Simulation summary

Calculations on Nb on Zr's site next to Sc on Zr's site in monoclinic ZrO2 [P21/c] (charge +1, spin 1/2, about C1 symmetry, nucleus: Zr with 7 O at 2.04 to 2.27 Å, 2.18 Å from the atom with the most spin) with PBEsol on HSE06 geometries (remark: a lower, rearranged state exists; the sign means little, as η is near 1) yield a ⁹¹Zr quadrupole coupling constant CQ of 8.70 MHz.